Simulation summary

| formula | space group | case | theory | remark | result |
|---|---|---|---|---|---|
| Mg₅Sc | Cmmm | - | r2SCAN | - | bulk modulus 43 GPa |
| L10 FePt | P4/mmm | (101) surface | r2SCAN | - | r2SCAN energy change on adsorption of H₂S without dissociation -0.53 eV |
| GaGeKSe₄ | Pnnm | - | HSE06 | - | theoretical lowest direct bandgap 2.47 eV |
| BaSm₂Te₄ | Pnma | (100) surface plane | r2SCAN | 4f levels left out | ionisation energy 4.7 eV |